First-principles data

| compound | system | functional | remark | result |
|---|---|---|---|---|
| polar orthorhombic (Pca21) Hf0.5Zr0.5O2 with Sr on 3.12% of the cation sites and compensating vacancies on 1.56% of the O sites | (111) film at 0% biaxial strain, one quasi-random Zr16Hf15SrO63 cell, uniform polarization reversal with the polar and spacer layers swapping roles | LDA | not checked against measurements | barrier height for polarization switching 54.1 meV per formula unit; ΔE between final and initial polarization states, E_final − E_initial, with dopants kept on their original sites 22.4 meV per formula unit; ½ΔP on switching, c-axis component 51.9 μC cm⁻² |
| Pca2₁ Hf0.5Zr0.5O2 with 6.25% Lu on cation sites, compensated by vacancies on 1.56% of O sites | (111) film, +2% biaxial strain, Hf15Zr15Lu2O63 SQS cell, homogeneous polarization switching with polar and spacer layers interchanged | r2SCAN | not checked against measurements | barrier height for polarization switching 28.4 meV per formula unit; ΔE between final and initial polarization states, E_final − E_initial, with dopants kept on their original sites 4.7 meV per formula unit; ½ΔP on switching, c-axis component 41.4 μC cm⁻² |
| HfO2:(La,H) in the polar Pca2₁ phase, 3.12% cation-site La and 1.56% anion-site H | stress-free, single Hf31LaO63H special quasirandom structure, collective polarization reversal through the nonpolar tetragonal intermediate | r2SCAN+rVV10 | not checked against measurements | barrier height for polarization switching 85.8 meV per formula unit; ΔE between final and initial polarization states, E_final − E_initial, with dopants kept on their original sites 13.5 meV per formula unit; ½ΔP on switching, c-axis component 51.5 μC cm⁻² |
| polar orthorhombic (Pca21) HfO2 with La on 3.12% of the cation sites, Y on 3.12% of the cation sites and compensating vacancies on 1.56% of the O sites | stress-free, one quasi-random Hf30LaYO63 cell, uniform polarization reversal with oxygen crossing the cation planes, through Pbcm | LDA | not checked against measurements | barrier height for polarization switching 152.5 meV per formula unit; ΔE between final and initial polarization states, E_final − E_initial, with dopants kept on their original sites -3.1 meV per formula unit; ½ΔP on switching, c-axis component 66.0 μC cm⁻² |
| Pca2₁ Hf0.5Zr0.5O2 with 12.5% Gd on cation sites, compensated by vacancies on 3.12% of O sites | (001) epitaxial film, biaxial strain of 0%, alloy modelled by one Hf14Zr14Gd4O62 SQS, spatially uniform switching by oxygen transit through the metal planes, via Pbcm | PBEsol | not checked against measurements | barrier height for polarization switching 163.5 meV per formula unit; ΔE between final and initial polarization states, E_final − E_initial, with dopants kept on their original sites 24.7 meV per formula unit; ½ΔP on switching, c-axis component 69.7 μC cm⁻² |
| w-ZnO:Cd with Cd at 25% of cation sites | ε = -2% (biaxial), (0001) film, Zn36Cd12O48 SQS supercell, collective wurtzite-to-wurtzite inversion via the layered-hexagonal geometry | r2SCAN+rVV10 | not checked against measurements | barrier height for polarization switching 249.6 meV per formula unit; ΔE between final and initial polarization states, E_final − E_initial, with dopants kept on their original sites 0.9 meV per formula unit; ½ΔP on switching, c-axis component 88.5 μC cm⁻² |
| wurtzite GaN with 8.33% Mg and 8.33% Ti on the cation sublattice | ε = 0% (biaxial), (0001) film, Ga40Mg4Ti4N48 SQS supercell, collective wurtzite-to-wurtzite inversion via the layered-hexagonal geometry | HSE06 on r2SCAN+rVV10 geometries | not checked against measurements | barrier height for polarization switching 461.2 meV per formula unit |
| polar o-HfO2 co-doped on the cation sublattice with Mg (6.25%) and Mo (6.25%) | fully relaxed at zero stress, one Hf28Mg2Mo2O64 special quasirandom structure, uniform switching path that exchanges the polar and spacer layers | PBEsol | not checked against measurements; another path to the same state is lower | barrier height for polarization switching 65.2 meV per formula unit |
| wurtzite GaN with 12.5% Li and 12.5% Ta on the cation sublattice | stress-free, single Ga36Li6Ta6N48 special quasirandom structure, collective polarization reversal through the hexagonal-BN-like intermediate | LDA | not checked against measurements | barrier height for polarization switching 201.2 meV per formula unit; ΔE between final and initial polarization states, E_final − E_initial, with dopants kept on their original sites -14.4 meV per formula unit; ½ΔP on switching, c-axis component 117.7 μC cm⁻² |
| ZnO (wurtzite), In content 8.33% of cation sites, compensating cation vacancies 4.17% of cation sites | unstressed, one Zn42In4O48 SQS, +P to −P along the lowest unconstrained path located, 48 f.u. switched | LDA | not checked against measurements | barrier height for polarization switching 46.7 meV per formula unit |
| polar orthorhombic (Pca21) Hf0.5Zr0.5O2 with uncompensated vacancies on 3.12% of the O sites | (111) film at 0% biaxial strain, one quasi-random Hf16Zr16O62 cell, uniform polarization reversal with oxygen crossing the cation planes, through Pbcm | r2SCAN+rVV10 | not checked against measurements | barrier height for polarization switching 135.0 meV per formula unit; ΔE between final and initial polarization states, E_final − E_initial, with dopants kept on their original sites 1.0 meV per formula unit; ½ΔP on switching, c-axis component 65.4 μC cm⁻²; out-of-plane spontaneous polarization 38.3 μC cm⁻² |
| Pca2₁ HfO2 with 6.25% Lu on cation sites, compensated by vacancies on 1.56% of O sites | film orientation (001), -2% biaxial strain, single quasi-random Hf30Lu2O63 supercell, lowest unconstrained path located for switching 32 formula units | LDA | not checked against measurements; the path passes a structure below both polar states | barrier height for polarization switching 31.0 meV per formula unit |
| HfO2:(Al,H) in the polar Pca2₁ phase, 3.12% cation-site Al and 1.56% anion-site H | 0 GPa, one Hf31AlO63H quasirandom supercell, spatially uniform +P to −P switching, cross-plane oxygen motion through Pbcm | LDA | not checked against measurements | barrier height for polarization switching 155.5 meV per formula unit; ΔE between final and initial polarization states, E_final − E_initial, with dopants kept on their original sites 18.3 meV per formula unit; ½ΔP on switching, c-axis component 69.5 μC cm⁻² |
| Pca2₁ Hf0.5Zr0.5O2 with 6.25% Tb on cation sites, compensated by vacancies on 1.56% of O sites | 0 GPa, one Hf15Zr15Tb2O63 quasirandom supercell, spatially uniform +P to −P switching, cross-plane oxygen motion through Pbcm | HSE06 on r2SCAN+rVV10 geometries | not checked against measurements | barrier height for polarization switching 173.3 meV per formula unit |
| polar o-HfO2 co-doped on the cation sublattice with Ca (6.25%) and W (6.25%) | unstressed, one Hf28Ca2W2O64 SQS, +P to −P along the lowest unconstrained path located, 32 f.u. switched | LDA | not checked against measurements | barrier height for polarization switching 37.1 meV per formula unit |
| ZrO2 in the polar orthorhombic Pca2_1 structure with Ca replacing 3.12% of the cations and O vacancies on 1.56% (compensating) and 3.12% (uncompensated) of the O sites | fully relaxed at zero stress, one Zr31CaO61 special quasirandom structure, uniform switching path that exchanges the polar and spacer layers | PBEsol | not checked against measurements; an electronic state is unsure | barrier height for polarization switching 36.9 meV per formula unit; ΔE between final and initial polarization states, E_final − E_initial, with dopants kept on their original sites 25.9 meV per formula unit; ½ΔP on switching, c-axis component 51.3 μC cm⁻² |
| polar orthorhombic (Pca21) Hf0.5Zr0.5O2 with Be on 3.12% of the cation sites and compensating vacancies on 1.56% of the O sites | (001) film at +2% biaxial strain, one quasi-random Zr16Hf15BeO63 cell, uniform polarization reversal with oxygen crossing the cation planes, through Pbcm | HSE06 on r2SCAN+rVV10 geometries | not checked against measurements | barrier height for polarization switching 182.9 meV per formula unit |
| polar o-Hf0.5Zr0.5O2 co-doped on the cation sublattice with Y (12.5%) and W (6.25%) | stress-free, single Hf13Zr13Y4W2O64 special quasirandom structure, collective polarization reversal through the nonpolar tetragonal intermediate | r2SCAN+rVV10 | not checked against measurements | barrier height for polarization switching 28.0 meV per formula unit; ΔE between final and initial polarization states, E_final − E_initial, with dopants kept on their original sites 2.3 meV per formula unit; ½ΔP on switching, c-axis component 49.3 μC cm⁻² |
| ZrO2:(Al,Cl) in the polar Pca2₁ phase, 3.12% cation-site Al and 1.56% anion-site Cl | fully relaxed at zero stress, one Zr31AlO63Cl special quasirandom structure, uniform switching path that exchanges the polar and spacer layers | LDA | not checked against measurements | barrier height for polarization switching 36.2 meV per formula unit; ΔE between final and initial polarization states, E_final − E_initial, with dopants kept on their original sites 23.6 meV per formula unit; ½ΔP on switching, c-axis component 50.2 μC cm⁻² |
| wurtzite AlN with 25% Be and 25% Si on the cation sublattice | unstressed, one Al24Be12Si12N48 SQS, +P to −P along the lowest unconstrained path located, 48 f.u. switched | PBEsol | not checked against measurements | barrier height for polarization switching 86.6 meV per formula unit |
| orthorhombic Pca2₁ ZrO2 | (101) film at -3% in-plane biaxial strain, single-domain switching, cross-plane oxygen motion through Pbcm | HSE06 on r2SCAN+rVV10 geometries | not checked against measurements | barrier height for polarization switching 127.8 meV per formula unit |
| orthorhombic Pca2₁ Hf0.5Zr0.5O2 | (101) film, +3% biaxial strain, Hf16Zr16O64 SQS cell, homogeneous polarization switching with polar and spacer layers interchanged | r2SCAN | not checked against measurements; probably an upper bound; another path to the same state is lower | barrier height for polarization switching 1.7 meV per formula unit |
| Pca2₁ Hf0.25Zr0.75O2 with 6.25% Ti on the cation sites | unstressed, one Zr23Hf7Ti2O64 SQS, +P to −P along the lowest unconstrained path located, 32 f.u. switched | PBEsol | not checked against measurements; may be too low; the saddle is unconfirmed | barrier height for polarization switching 36.7 meV per formula unit |
| wurtzite AlN with 8.33% Ca and 8.33% Zr on the cation sublattice | ε = -2% (biaxial), (0001) film, Al40Ca4Zr4N48 SQS supercell, collective wurtzite-to-wurtzite inversion via the layered-hexagonal geometry | PBEsol | not checked against measurements | barrier height for polarization switching 465.0 meV per formula unit; ΔE between final and initial polarization states, E_final − E_initial, with dopants kept on their original sites 16.9 meV per formula unit; ½ΔP on switching, c-axis component 132.2 μC cm⁻² |
| Pca2₁ HfO2 with 6.25% In on cation sites, compensated by vacancies on 1.56% of O sites | (001) epitaxial film, biaxial strain of 0%, alloy modelled by one Hf30In2O63 SQS, spatially uniform switching by oxygen transit through the metal planes, via Pbcm | PBEsol | not checked against measurements | barrier height for polarization switching 178.8 meV per formula unit; ΔE between final and initial polarization states, E_final − E_initial, with dopants kept on their original sites 11.5 meV per formula unit; ½ΔP on switching, c-axis component 67.9 μC cm⁻² |
| HfO2:(Al,H) in the polar Pca2₁ phase, 6.25% cation-site Al and 3.12% anion-site H | stress-free, single Hf30Al2O62H2 special quasirandom structure, collective polarization reversal through the nonpolar tetragonal intermediate | r2SCAN | not checked against measurements; the tetragonal structure is distorted | barrier height for polarization switching 67.7 meV per formula unit; ΔE between final and initial polarization states, E_final − E_initial, with dopants kept on their original sites 36.0 meV per formula unit; ½ΔP on switching, c-axis component 47.1 μC cm⁻² |
| polar orthorhombic (Pca21) HfO2 with Y on 6.25% of the cation sites and compensating vacancies on 1.56% of the O sites | (111) film at -2% biaxial strain, one quasi-random Hf30Y2O63 cell, uniform polarization reversal with the polar and spacer layers swapping roles | r2SCAN | not checked against measurements | barrier height for polarization switching 59.1 meV per formula unit; ΔE between final and initial polarization states, E_final − E_initial, with dopants kept on their original sites 18.2 meV per formula unit; ½ΔP on switching, c-axis component 51.4 μC cm⁻² |
| wurtzite ZnO in which Li replaces 4.17% of the cations and 2.08% of the O sites are left vacant for charge compensation | unstressed, one Zn46Li2O47 SQS, +P to −P along the lowest unconstrained path located, 48 f.u. switched | r2SCAN+rVV10 | not checked against measurements | barrier height for polarization switching 57.3 meV per formula unit |
| wurtzite AlN with Mg on 16.7% of the cation sites and Hf on 16.7% of the cation sites | (0001) film at -3% biaxial strain, one quasi-random Al32Mg8Hf8N48 cell, uniform polarization reversal through the layered hexagonal structure | r2SCAN | not checked against measurements | barrier height for polarization switching 488.0 meV per formula unit; ΔE between final and initial polarization states, E_final − E_initial, with dopants kept on their original sites -5.6 meV per formula unit; ½ΔP on switching, c-axis component 133.8 μC cm⁻² |
| polar orthorhombic (Pca21) ZrO2 with Lu on 6.25% of the cation sites and compensating vacancies on 1.56% of the O sites | (111) film at 0% biaxial strain, one quasi-random Zr30Lu2O63 cell, lowest unconstrained path found for polarization reversal in 32 formula units | r2SCAN+rVV10 | not checked against measurements | barrier height for polarization switching 28.0 meV per formula unit |
| wurtzite ZnO with 16.7% Na and 16.7% B on the cation sublattice | unstressed, one Zn32Na8B8O48 SQS, +P to −P along the lowest unconstrained path located, 48 f.u. switched | r2SCAN+rVV10 | not checked against measurements | barrier height for polarization switching 64.2 meV per formula unit |
| wurtzite ZnO with Ca on 8.33% of the cation sites | (0001) film at +1% biaxial strain, one quasi-random Zn44Ca4O48 cell, lowest unconstrained path found for polarization reversal in 48 formula units | LDA | not checked against measurements | barrier height for polarization switching 55.0 meV per formula unit |